compound  system  functional  remark  result
(CH₃)₃CNH₂* → CH₃C(CH₂)(CH₃)NH₂* + H* on ethylbenzene-precovered Mo(110) (1.7 molecules/nm²)  1.75 nm² cell, PhEt: ethylbenzene  optB88-vdW//rev-vdW-DF2  the same calculation in rev-vdW-DF2 missed its lab check on clean surfaces' barriers; the layer rearranges into a higher form than its reference, and a lower one may exist; the search may have missed a lower arrangement of the layer; the clean surface's cell may differ in width  change in transition-state energy from the clean surface, with both energies relative to the gas 0.39 eV
O₂ adsorbate on Rh(211) predosed with 1.7 hfac per square nanometre  1.78 nm² cell, hfac: hexafluoroacetylacetonate  rev-vdW-DF2  this method missed its lab check on clean surfaces; the layer has a lower arrangement that the search missed; the search may have missed a lower arrangement of the layer  adsorption energy E_ads (negative = bound) -2.03 eV
H transfer to the surface (SiHCl₃* → SiCl₃* + H*) on the Si-terminated Mo₃Si(110) slab with a preadsorbed Cl layer of 8.9 atoms nm⁻²  1.35 nm² surface supercell  RPBE//rev-vdW-DF2  the layer rearranges into a higher form than its reference, and a lower one may exist; DFT didn't follow the whole path; it binds differently on the clean surface; the clean surface's value is doubtful  change in transition-state energy from the clean surface, with both energies relative to the gas 4.14 eV
interstitial Co in PSG, P/Si = 0.125  midgap Fermi level  HSE06 on r2SCAN geometries  not checked against measurements; the glass is a bond-switching model  stable charge state q 1 e
reaction Si₃H₈* → SiH₃SiH₂* + SiH₃* on Si-terminated tetragonal MoSi₂(112) precovered with 4.0 N(CH₃)₂ per nm²  1.24 nm² surface supercell  optB88-vdW//rev-vdW-DF2  not checked against measurements; an adsorbed state may be short-lived  ΔE of reaction with adsorbates at infinite separation -0.31 eV
gaseous InMe(NMe2)2  name: bis(dimethylamido)(methyl)indium  G0W0@ωB97X-D3(BJ)//ωB97X-D3(BJ)  not checked against measurements  ionization energy of occupied level 14, counted from the highest, degenerate levels grouped 21.7 eV; ionization energy of occupied level 15, counted from the highest, degenerate levels grouped 22.5 eV; ionization energy of occupied level 16, counted from the highest, degenerate levels grouped 23.8 eV; ionization energy of occupied level 17, counted from the highest, degenerate levels grouped 23.8 eV; ionization energy of occupied level 18, counted from the highest, degenerate levels grouped 27.0 eV
clean (110)-oriented RuAl surface  surface Ru atom (bonded to 6 Al and 4 Ru, and to 2 C of the adsorbate; 0.2 Å above the adsorbate-free surface's top heavy atom) beside intact adsorbed NiCp2, surface concentration Γ = 1.00 nm⁻²  PBEsol ΔSCF on r2SCAN+rVV10 geometries  its lab check passed, but had no case like this; partly dissociated, with a bond stretched by over 18%  Ru 3d5/2 binding energy shift relative to the substrate peak 0.31 eV
amorphous indium gallium oxide with an atomic In:Ga ratio of 1:5  nearest metal to an H on metal at an O vacancy holding one H (charge -1; with two electrons trapped on metals)  LAK on r2SCAN geometries  such values missed their lab check; a learned potential made the glass; some sites may ionize in a larger cell; some sites include a lasting rearrangement of the glass; most sites are probably less stable than at charge +1  arithmetic mean of the unsigned ⁷¹Ga quadrupole couplings C_Q (eQV_zz/h) at 22 such gallium sites 21.3 MHz; absolute ⁷¹Ga C_Q (lowest of 22 sites where that metal is Ga) 7.8 MHz; absolute ⁷¹Ga C_Q (highest of 22 sites where that metal is Ga) 38.0 MHz; 1σ spread of the ⁷¹Ga NQCC (C_Q, absolute value) across 22 Ga-occupied sites 7.8 MHz; average magnitude of ⁷¹Ga C_Q in GaO_3H_1 environments (11 sites) 21.9 MHz; average magnitude of ⁷¹Ga C_Q in GaO_4H_1 environments (10 sites) 19.4 MHz
F-43m phase of GaSb with Zn-for-Ga substitution at 6.25% of the Ga positions (doping level 1.1×10²¹ cm⁻³)  periodically repeated neutral impurity, at the pure host's r2SCAN+rVV10 lattice constants, SOC not included  HSE06 on r2SCAN geometries  not checked against measurements  number of free holes contributed by each dopant atom 1; calculated forbidden energy gap of the dopant-free host 0.838 eV
4H-SiC(11̄00)/SiO₂ interface structure  O atom (bonded to 1 C at 1.13 Å; bonded to the added C; 2.1 Å into the amorphous SiO2 from the interface) at interstitial C (charge 0; 1.0 Å into the amorphous SiO2 from the interface) in a stack  DFT-HSE06  one small model of the interface; includes a wider rearrangement of the stack; atoms move off their sites  IAO partial charge on O in the ground state -0.19 e
amorphous gallium zinc oxide with an atomic Ga:Zn ratio of 1:5  O atom (neighbours Zn at 1.82 Å (which has 3 O), Zn at 1.98 Å (4 O), Zn at 2.03 Å (4 O), Zn at 2.03 Å (4 O); 3.03 Å from the defect) at an O vacancy (charge +2; the missing O was bonded to 5 Zn; nearest metals Zn at 2.3 Å, Zn at 2.3 Å, Zn at 2.4 Å, Zn at 2.6 Å and Zn at 2.7 Å), 1 eV smearing, energy calibration from the experimental ZnO peak position  LAK with a full core hole on r2SCAN geometries  not checked against measurements; a learned potential made the glass; includes a lasting rearrangement of the glass  O K-edge XAS peak cross-section (1st of 4 peaks) 0.96 Mb; absolute height of the 2nd of 4 peaks in the oxygen K-edge absorption spectrum 0.84 Mb; σ_peak (O K-edge XAS, peak 3 of 4) 0.49 Mb; σ_abs at the 4th of 4 O K-edge maxima 0.54 Mb
gas-phase abstraction Mo((CH3)3CN)2Cl2 + CH3 → Mo(CH3C(CH2)(CH3)N)((CH3)3CN)Cl2 + CH4  -  PW6B95-D3(BJ)//ωB97X-D3(BJ)  the same calculation in ωB97M-V missed its lab check on transition metals' reaction enthalpies; a species has a lower, rearranged form  ΔH of reaction at 298 K -13.9 kJ mol⁻¹